aqueous Si(CH3)2(NH2)-NHSiH3 + H2PO4⁻ reaction (Si–N cleavage, SiCN cluster model), 3 extra explicit H2O, [etchant] = 1 M, associative pathway | ωB97M-V/SMD//B3LYP-D4 (remark: this method missed its lab check) | electronic energy of the product complex relative to the separated reactants: -80.8 kJ/mol
the aqueous cleavage of the Ge-O bond of GeH2(GeH3)-OH (a cluster model of germanium) by F⁻, 3 further explicit waters, etchant at 1 mol/L, associative path | ωB97M-V/SMD//B3LYP-D4 (remark: this method missed its lab check) | electronic energy of the product complex relative to the separated reactants: 25.6 kJ/mol
Si-Si scission by OH⁻(aq) (Si model cluster: SiH(SiH3)2-SiH3), 1 explicit waters beyond the reactants, c(etchant) = 1 mol/L, associative | ωB97M-V/SMD//B3LYP-D4 (remark: this method missed its lab check; with so few waters the separated reactants lie too high, so the etchant seems too reactive) | electronic energy of the product complex relative to the separated reactants: -109.9 kJ/mol
the aqueous cleavage of the Si-O bond of Si(CH3)2(OH)-OSiH3 (a cluster model of a low-k organosilicate) by H2PO4⁻, 3 further explicit waters, etchant at 1 mol/L, associative path | ωB97M-V/SMD//B3LYP-D4 (remark: this method missed its lab check) | electronic energy of the product complex relative to the separated reactants: -37.8 kJ/mol